First-principles data

* lacunar spinel AlMo4S8 (space group F-43m, #216), point defect W_Mo, 1 in 8: HISS total spin magnetic moment of the cell 2 μ_B, max. atomic spin moment ms 0.280 μ_B
* Ni4MgO8 (space group R-3m, #166), point defect V_Ni[0] (site 2 of 2), 26-atom cell: DFT (r2SCAN) (remark: doubtful: the moment doesn't fit the electron count, so bands are partly filled on this k-mesh) total spin magnetic moment of the cell 3.624 μ_B, max. atomic spin moment ms 1.552 μ_B
* GeSb2Te4 (space group R3m, #160), point defect Mn_Sb (site 2 of 2), 1 in 8: r2SCAN+rVV10 (remark: doubtful: the moment doesn't fit the electron count, so bands are partly filled on this k-mesh) total spin magnetic moment of the cell 4.889 μ_B, max. atomic spin moment ms 4.493 μ_B
* Ba2LaNbO6 (space group C2/m), Ga substituting for Nb, 1 in 4: WC total spin magnetic moment of the cell 2 μ_B, max. atomic spin moment ms 0.276 μ_B
* Sr3V2O8 (space group R-3m), Ti substituting for V, 1 in 4: DFT-PBEsol total spin magnetic moment of the cell 1 μ_B, max. atomic spin moment ms 0.208 μ_B
* WO3 (space group Pbcm), N substituting for O (site 1 of 3), 1 in 24: r2SCAN+rVV10 total spin magnetic moment of the cell 1 μ_B, max. atomic spin moment ms 0.638 μ_B
* MgGeP2 (space group I-42d), Rh substituting for Ge, 1 in 8: DFT (r2SCAN) total spin magnetic moment of the cell 0.997 μ_B, max. atomic spin moment ms 0.325 μ_B
* Li6PO5Cl (space group F-43m, #216), point defect Cl_i[0], 52-atom cell: r2SCAN+D3(BJ) total spin magnetic moment of the cell 1 μ_B, max. atomic spin moment ms 0.397 μ_B
* Mg3BN3 (space group P4/mmm, #123), point defect Si_B, 1 in 8: DFT (r2SCAN) (remark: doubtful) total spin magnetic moment of the cell 0.333 μ_B, max. atomic spin moment ms 0.120 μ_B
* ZnCu2SiSe4 (space group Pmn21, #31), point defect Fe_Cu, 1 in 8: N12 total spin magnetic moment of the cell 3.067 μ_B, max. atomic spin moment ms 2.594 μ_B
* CaSO4 (space group I41/a), neutral S vacancy, 24-atom cell: DFT-PBEsol total spin magnetic moment of the cell 2 μ_B, max. atomic spin moment ms 0.389 μ_B
* fergusonite YNbO4 (space group C2/c), Se substituting for Nb, 1 in 4: DFT-PBEsol total spin magnetic moment of the cell 1 μ_B, max. atomic spin moment ms 0.240 μ_B
* MnGeO3 (space group C2/c), Ga substituting for Ge, 1 in 8: DFT (r2SCAN) (remark: not the ground state) total spin magnetic moment of the cell 39 μ_B, max. atomic spin moment ms 4.352 μ_B
* NbFePb2O6 (space group I4/mmm, #139), point defect Tl_Pb, 1 in 6: HSE12s (remark: not the ground state; doubtful) total spin magnetic moment of the cell 14.06 μ_B
* GeO2 (space group Ima2, #46), point defect Bi_Ge, 1 in 12: DFT (r2SCAN) total spin magnetic moment of the cell 1 μ_B, max. atomic spin moment ms 0.343 μ_B
* VHfS2Se2 (space group Cm, #8), point defect v_S[0] (next to 2 Hf and 1 V), 36-atom cell: HSE06+D3(BJ) total spin magnetic moment of the cell 8.1 μ_B, max. atomic spin moment ms 1.700 μ_B
* ZrSiO4 (space group I41/amd), Lu substituting for Zr, 1 in 8: B1WC (remark: doubtful) total spin magnetic moment of the cell 0.250 μ_B, max. atomic spin moment ms 0.019 μ_B
* InBi3Se6 (space group Cm, #8), point defect Hf_Bi (site 1 of 3), 1 in 9: r2SCAN+D3(BJ) (remark: doubtful) total spin magnetic moment of the cell 0.996 μ_B
* CoHfSr4O8 (space group Cmmm, #65), point defect O_i[0], 28-atom cell: r2SCAN+rVV10 total spin magnetic moment of the cell 2 μ_B, max. atomic spin moment ms 0.838 μ_B
* In6NP5 (space group P3m1, #156), point defect Si_N, 1 in 4: r2SCAN+D3(BJ) (remark: doubtful: the moment doesn't fit the electron count, so bands are partly filled on this k-mesh) total spin magnetic moment of the cell 1.199 μ_B, max. atomic spin moment ms 0.286 μ_B
* Sn2Sr6O (space group P21/c, #14), point defect Sr_Sn[0], 36-atom cell: PBEsol+D3 (remark: doubtful: a missing or small moment may come from starting with too little spin, or none) total spin magnetic moment of the cell 0.000 μ_B, max. atomic spin moment ms 0.000 μ_B
* GeO, point defect Al_Ge in a sheet, 6.25% Al: DFT (r2SCAN) total spin magnetic moment of the cell 1 μ_B, max. atomic spin moment ms 0.097 μ_B
* BiAuSr2O6 (space group C2/m, #12), point defect V_Au[0], 50-atom cell: r2SCAN+D3(BJ)-ATM total spin magnetic moment of the cell 3 μ_B, max. atomic spin moment ms 0.605 μ_B
* Sn3Si5 (space group Pm), Er substituting for Sn (site 1 of 3), 1 in 12: DFT-PBEsol (remark: doubtful) total spin magnetic moment of the cell 2.688 μ_B, max. atomic spin moment ms 2.479 μ_B
* VCdO3 (space group Pnma, #62), point defect v_O[0] (1-fold site), 40-atom cell: DFT-PBEsol total spin magnetic moment of the cell 8 μ_B, max. atomic spin moment ms 0.759 μ_B
* K2H2MnOF5 (space group P21/m), S substituting for O, 1 in 4: r2SCAN+rVV10 (remark: not the ground state) total spin magnetic moment of the cell 16 μ_B, max. atomic spin moment ms 3.434 μ_B
* D03 GaFe3, point defect As_Fe (next to 4 Fe and 4 Ga), 1 in 24: DFT-PBEsol (remark: doubtful) total spin magnetic moment of the cell 46.26 μ_B
* CaAl2O4 (space group P21/m), Nb substituting for Al (site 2 of 2), 1 in 8: mBEEF total spin magnetic moment of the cell 2 μ_B
* SnPS3, point defect Tl_Sn in a sheet, 16.7% Tl: DFT-PBEsol (remark: doubtful) total spin magnetic moment of the cell 0.478 μ_B, max. atomic spin moment ms 0.048 μ_B
* rhombohedral InSe, point defect Pt_In (site 2 of 2), 1 in 14: LDA+U (remark: doubtful: the moment doesn't fit the electron count, so bands are partly filled on this k-mesh) total spin magnetic moment of the cell 0.752 μ_B, max. atomic spin moment ms 0.264 μ_B
* BiGaO3 (space group P21/c), neutral Ga vacancy, 40-atom cell: DFT (LDA) total spin magnetic moment of the cell 1 μ_B, max. atomic spin moment ms 0.179 μ_B
* spinel Ni2GeO4, point defect Se_Ni, 1 in 8: DFT-PBEsol total spin magnetic moment of the cell 13.99 μ_B, max. atomic spin moment ms 1.561 μ_B